Computed values

YMg4Zn2 in No. 65 was studied in r2SCAN, where its density of states at the Fermi energy equals 0.40 per eV per atom.
Ca3LaSi8 in No. 115 was studied in r2SCAN, where its density of states at the Fermi energy equals 0.27 per eV per atom.
Cu4Au3Zn in Immm was studied in r2SCAN, where its density of states at the Fermi energy equals 0.28 per eV per atom.
CaRh2Si2 in No. 139 was studied in r2SCAN, where its density of states at the Fermi energy equals 0.28 per eV per atom.
ScAgAl2 in Pnma was studied in r2SCAN, where its density of states at the Fermi energy equals 0.13 per eV per atom.
Ni2RuRh2 in No. 164 was studied in r2SCAN, where its density of states at the Fermi energy equals 1.35 per eV per atom.
MnRu4Ga3 in No. 139 was studied in r2SCAN, where its density of states at the Fermi energy equals 0.70 per eV per atom.
Within r2SCAN, B2 ScCd in No. 221 is found to have a density of states at the Fermi energy of 0.81 per eV per atom.
Within r2SCAN, Bi2MgIrO6 in P21/c is found to have a density of states at the Fermi energy of 0.10 per eV per atom.
UNpFeIr in No. 216 was studied in r2SCAN, where its density of states at the Fermi energy equals 0.49 per eV per atom.
Li5ScSn6 in No. 10 was studied in r2SCAN, where its density of states at the Fermi energy equals 0.28 per eV per atom.
LiMgPtGe in No. 216 was studied in r2SCAN, where its density of states at the Fermi energy equals 0.28 per eV per atom.